Calculated properties

r²SCAN gives near-interface O vacancy in HfO2/GaN(0001) (4.7 Å into the amorphous HfO2 from interface 2, the N face, (000-1), of GaN against HfO2, at a site bonded to 3 Hf) (remark: one site in one model; shallow levels aren't counted; a lower structure may be missing) a lowest-energy charge state over the entire GaN bandgap of 2 e.

TASK predicts that Si on Ga's site near the interface of Al2O3 on GaN(0001) (0.9 Å into the GaN from interface 1, the Ga face, (0001), of GaN against Al2O3) (remark: one site in one model; shallow levels aren't counted) has a lowest-energy charge state over the entire GaN bandgap of 1 e.